Calculated properties

| Crystal | Case | Functional | Remark | Vertical dissociation energy for removing a neutral copper atom at fixed geometry [eV] |
|---|---|---|---|---|
| initially bare Cu(111), then modified (added Cl: 9.1 per nm²) | recoil ejection of Cu from the surface, kick along the outward normal to the Cu atom, which has 9 Cu-Cu and 3 Cu-Cl bonds to the surface and lies 1.60 Å below the highest atom, 0.66 nm² cell at 0 K | PBEsol on r²SCAN geometries | the same calculation in r2SCAN missed its lab check on differences between elements' cohesive energies | 4.86 |